compound	space group	case	method	SHG walk-off angle (best PM direction, 2090 nm fundamental) [deg]	birefringence Δn at 2090 nm	shortest phase-matched second-harmonic wavelength [nm]
rhombohedral Ag1 Bi1 P2 Se6	R3	wavelength: 2090	crystal optics for second-harmonic generation (r2SCAN's bands, shifted to HSE06's gap)	11.8	0.764	565